First-principles data

1. PdNi3B2 in Fmm2, no. 42, ε_[100] = +2%, uniaxial: LDA DOS near EF (about ±0.2 eV) 0.556 states/eV per atom
2. B2NSb in R3m, no. 160: PBEsol DOS near EF (about ±0.2 eV) 0.160 states/eV per atom
3. Ti2VMo2 in R-3m, no. 166: HSE06 DOS near EF (about ±0.2 eV) 0.918 states/eV per atom
4. Cu2Al3 in P-3m1, no. 164: r2SCAN+D3(BJ) DOS near EF (about ±0.2 eV) 0.216 states/eV per atom
5. Y2Ni4In3 in P-3m1, on the lattice of Y2Pd4In3: AM05 DOS near EF (about ±0.2 eV) 0.746 states/eV per atom
6. AgCuS6 in C2/m, no. 12: LDA DOS near EF (about ±0.2 eV) 0.344 states/eV per atom
7. La2VNiO6 in R-3, no. 148, -1% (0001) biaxial strain: PBEsol (remark: not the ground state) DOS near EF (about ±0.2 eV) 0.598 states/eV per atom, spin polarization near EF 49.08 %, maximum local spin moment 1.364 μB, strain energy per atom 2.416 meV per atom, average of the two in-plane principal stresses (tension taken as positive) -2.970 GPa
8. antiperovskite La3InN, +4.5% (001) biaxial strain: r2SCAN DOS near EF (about ±0.2 eV) 0.457 states/eV per atom, strain energy per atom 44.34 meV per atom, average of the two in-plane principal stresses (tension taken as positive) 5.422 GPa
9. Nb5Mo in P-3m1, no. 164: HSE06 DOS near EF (about ±0.2 eV) 0.958 states/eV per atom
10. TiPt2CoGe2 in P-6m2, no. 187: PBEsol DOS near EF (about ±0.2 eV) 0.947 states/eV per atom, spin polarization near EF -9.86 %, maximum local spin moment 0.510 μB
11. Hf3GeN in Cmcm, no. 63, -1.6% (100) biaxial strain: r2SCAN DOS near EF (about ±0.2 eV) 0.376 states/eV per atom, strain energy per atom 8.380 meV per atom, average of the two in-plane principal stresses (tension taken as positive) -5.164 GPa
12. W2SeTe3 in Pm, no. 6, ε_biax = +2.25% in the (001) plane, all other strains zero: HSE06+D3(BJ) DOS near EF (about ±0.2 eV) 0.101 states/eV per atom